* HZO (Pc), complex formed by W replacing Hf and F replacing O, polar orthorhombic phase, Hf and Zr in alternate (001) planes, charge -1, spin 1, on the O site with 2 Hf and 1 Zr at a mean 2.11 Å, about C1 symmetry, nucleus: Zr with 7 O at 2.07 to 2.34 Å and 1 W at 2.81 Å, 2.81 Å from the atom with the most spin: r²SCAN on HSE06 geometries (remark: hardly checked against measurements for such a metal; the isotropic part lacks core polarization; in a test radical the isotropic part was over 25% off the all-electron value) axial ⁹¹Zr hyperfine coupling b (A∥ = a + 2b) 1.28 MHz
* monoclinic zirconium dioxide, complex formed by La replacing Zr and Ge replacing Zr, charge 0, spin 1/2, about C1 symmetry, nucleus: Zr with 7 O at 2.06 to 2.21 Å, 2.18 Å from the atom with the most spin: HSE (remark: a lower, rearranged state exists; the isotropic part lacks core polarization) axial ⁹¹Zr hyperfine coupling b (A∥ = a + 2b) 0.35 MHz
* alpha-quartz SiO2 (P3221), S on O's site next to Zr on Si's site, charge -1, spin 1/2, about C1 symmetry, nucleus: Zr with 3 O at 1.97 to 2.00 Å and 1 S at 2.47 Å, part of the defect and with the most spin: DD-PBE0 on HSE06 geometries (remark: hardly checked against measurements for such a metal; the orbital term is left out, and may be large; the isotropic part lacks core polarization) axial ⁹¹Zr hyperfine coupling b (A∥ = a + 2b) -10.2 MHz
* hafnia (Pca2₁), complex formed by Zr replacing Hf and Si replacing Hf, charge +1, spin 1/2, about C1 symmetry, nucleus: Zr with 7 O at 2.00 to 2.71 Å, part of the defect, 2.71 Å from the atom with the most spin: DD-PBE0 on HSE06 geometries (remark: the electron may be partly the host's own; the isotropic part lacks core polarization) axial ⁹¹Zr hyperfine coupling b (A∥ = a + 2b) -0.45 MHz